YIn2N3 (space group #71) by PBEsol (remark: doubtful: the gap is so narrow that the bands may be inverted) -> hole effective mass (harmonic mean over directions) 0.452 m_e